Relaxed structures from a DFT study of Co on B's site in BN (F-43m)

They can include metastable forms, forms that only their symmetry keeps from distorting, and reference structures, such as a clean host or a free molecule. Many lattices were held, and may come from another functional. Learned potentials proposed many of the starting structures, and made any amorphous part.

A supercell with the defect (107 B, 1 Co and 108 N atoms, charge -1, net moment 3 μB), relaxed in HSE06:
216
Lattice="0 10.8294 0 -10.8294 0 0 0 0 10.8294" pbc="T T T"
B -7.222 0 0
B -3.608 0 0
Co 0 0 0
B -8.998 1.831 0.031
B -5.415 1.806 0
B -7.207 3.622 0.004
B 0 3.608 0
B -9.023 5.415 0
B -5.415 5.415 0
B -1.806 5.414 0
B -3.623 7.207 0.004
B 0 7.221 0
B -5.415 9.023 0
B -1.831 8.998 0.031
N -6.314 0.905 0.905
N -2.712 0.9 0.9
N -8.087 2.743 0.909
N -4.515 2.711 0.903
N -0.9 2.712 0.9
N -9.924 4.515 0.905
N -6.309 4.52 0.904
N -2.711 4.514 0.903
N -8.119 6.315 0.903
N -4.52 6.309 0.904
N -0.905 6.314 0.905
N -9.929 8.117 0.9
N -6.315 8.119 0.903
N -2.743 8.087 0.909
N -8.117 9.929 0.9
N -4.515 9.925 0.905
N -9.78 1.049 1.049
N -1.049 9.78 1.049
B -8.998 0.031 1.831
B -5.415 0 1.806
B -10.798 1.831 1.831
B -7.207 1.814 1.814
B -3.607 1.801 1.802
B -9.016 3.622 1.814
B -5.412 3.612 1.807
B -1.801 3.607 1.801
B -7.217 5.418 1.807
B -3.612 5.412 1.807
B 0 5.415 1.806
B -9.028 7.222 1.802
B -5.418 7.217 1.807
B -1.814 7.207 1.814
B -7.222 9.028 1.802
B -3.622 9.016 1.814
B -0.031 8.998 1.831
B -1.831 10.798 1.832
N -8.087 0.909 2.743
N -4.515 0.903 2.711
N -0.9 0.9 2.712
N -9.921 2.743 2.743
N -6.309 2.714 2.714
N -2.707 2.707 2.707
N -8.116 4.52 2.714
N -4.512 4.512 2.71
N -0.903 4.515 2.711
N -9.926 6.315 2.711
N -6.317 6.317 2.71
N -2.714 6.309 2.714
N -8.123 8.123 2.707
N -4.52 8.115 2.714
N -0.909 8.087 2.743
N -9.929 9.929 2.712
N -6.315 9.926 2.711
N -2.743 9.921 2.743
B -7.207 0.004 3.623
B 0 0 3.608
B -9.016 1.814 3.622
B -5.412 1.807 3.612
B -1.802 1.801 3.607
B -10.825 3.622 3.623
B -7.216 3.613 3.614
B -3.608 3.608 3.608
B -9.023 5.418 3.612
B -5.415 5.415 3.611
B -1.807 5.412 3.612
B -7.221 7.221 3.608
B -3.614 7.216 3.613
B -0.004 7.207 3.623
B -9.028 9.028 3.607
B -5.418 9.023 3.612
B -1.814 9.016 3.622
B -3.623 10.825 3.623
N -9.924 0.905 4.515
N -6.309 0.904 4.52
N -2.711 0.903 4.515
N -8.116 2.714 4.52
N -4.512 2.71 4.512
N -0.903 2.711 4.515
N -9.925 4.52 4.52
N -6.315 4.514 4.514
N -2.71 4.512 4.512
N -8.12 6.318 4.512
N -4.514 6.315 4.514
N -0.904 6.309 4.52
N -9.926 8.119 4.515
N -6.317 8.12 4.512
N -2.714 8.116 4.52
N -8.119 9.926 4.515
N -4.52 9.925 4.52
N -0.905 9.924 4.515
B -9.023 0 5.415
B -5.415 0 5.415
B -1.806 0 5.415
B -7.217 1.807 5.418
B -3.612 1.807 5.412
B 0 1.806 5.415
B -9.023 3.612 5.418
B -5.415 3.611 5.415
B -1.807 3.612 5.412
B -7.219 5.415 5.415
B -3.611 5.415 5.415
B 0 5.415 5.415
B -9.023 7.217 5.412
B -5.415 7.219 5.415
B -1.807 7.217 5.418
B -7.217 9.023 5.412
B -3.612 9.023 5.418
B 0 9.023 5.415
N -8.119 0.903 6.315
N -4.52 0.904 6.309
N -0.905 0.905 6.314
N -9.926 2.711 6.315
N -6.318 2.709 6.318
N -2.714 2.714 6.309
N -8.12 4.512 6.318
N -4.514 4.514 6.315
N -0.904 4.52 6.309
N -9.925 6.309 6.309
N -6.315 6.315 6.315
N -2.71 6.317 6.317
N -8.116 8.116 6.309
N -4.512 8.12 6.317
N -0.903 8.119 6.315
N -9.924 9.924 6.314
N -6.309 9.925 6.309
N -2.711 9.926 6.315
B -3.623 0.004 7.207
B 0 0 7.222
B -9.028 1.801 7.222
B -5.418 1.807 7.217
B -1.814 1.814 7.207
B -7.221 3.608 7.221
B -3.614 3.613 7.216
B -0.004 3.622 7.207
B -9.023 5.412 7.217
B -5.415 5.415 7.219
B -1.807 5.418 7.217
B -10.825 7.207 7.207
B -7.216 7.216 7.216
B -3.608 7.221 7.221
B -9.016 9.016 7.207
B -5.412 9.023 7.217
B -1.801 9.028 7.222
B -7.207 10.825 7.207
N -9.929 0.9 8.117
N -6.315 0.903 8.119
N -2.743 0.909 8.087
N -8.123 2.707 8.123
N -4.52 2.714 8.116
N -0.909 2.743 8.087
N -9.926 4.515 8.119
N -6.318 4.512 8.12
N -2.714 4.52 8.116
N -8.116 6.309 8.116
N -4.512 6.317 8.12
N -0.903 6.315 8.119
N -9.921 8.087 8.087
N -6.309 8.116 8.116
N -2.707 8.123 8.123
N -8.087 9.921 8.087
N -4.515 9.926 8.119
N -0.9 9.929 8.117
B -5.415 0 9.023
B -1.831 0.031 8.998
B -7.222 1.801 9.028
B -3.622 1.814 9.016
B -0.031 1.831 8.998
B -9.028 3.607 9.028
B -5.418 3.612 9.023
B -1.814 3.622 9.016
B -7.217 5.412 9.023
B -3.612 5.418 9.023
B 0 5.415 9.023
B -9.016 7.207 9.016
B -5.412 7.217 9.023
B -1.801 7.222 9.028
B -10.798 8.998 8.998
B -7.207 9.016 9.016
B -3.607 9.028 9.028
B -8.998 10.798 8.998
N -1.049 1.049 9.78
N -9.78 9.78 9.78
N -8.117 0.9 9.929
N -4.515 0.905 9.924
N -9.929 2.712 9.929
N -6.315 2.711 9.926
N -2.743 2.743 9.921
N -8.119 4.515 9.926
N -4.52 4.52 9.925
N -0.905 4.515 9.925
N -9.924 6.314 9.925
N -6.309 6.309 9.925
N -2.711 6.315 9.926
N -8.087 8.087 9.921
N -4.515 8.119 9.926
N -0.9 8.117 9.929
N -6.314 9.925 9.925
N -2.712 9.929 9.929
B -1.831 1.831 10.798
B -3.623 3.622 10.825
B -7.207 7.207 10.825
B -8.998 8.998 10.798
